baddeleyite-type hafnium dioxide, C substitutional on O paired with a Nb substitutional on Hf, q = -1, 4-fold coordinated O site, host O–Hf bond lengths 2.14–2.25 Å / DFT (r2SCAN) (remark: such values missed their lab check) / initial-state O 1s core-level binding-energy shift relative to the perfect crystal, averaged over 2 atoms 3.3 Å from the defect center: -0.29 eV / O 1s XPS binding energy shift from the pristine host (initial-state approximation, one atom 3.4 Å away from the defect center): -0.22 eV / O 1s XPS binding energy shift from the pristine host (initial-state approximation, one atom 3.5 Å away from the defect center): -0.22 eV / O 1s XPS binding energy shift from the pristine host (initial-state approximation, one atom 3.7 Å away from the defect center): -0.25 eV / O 1s XPS binding energy shift from the pristine host (initial-state approximation, one atom 4.7 Å away from the defect center): -0.30 eV / O 1s XPS binding energy shift from the pristine host (initial-state approximation, one atom 5.0 Å away from the defect center): -0.29 eV